1. InAl₃As₄ (P3m1, trigonal), neutral antisite Al on the In sublattice, supercell size: 32 atoms, reference: pure elements: DFT-PBEsol formation energy -0.65 eV
2. GeAs2Te4 (R-3m): TASK hole mass (harmonic mean over directions) 0.161 m_e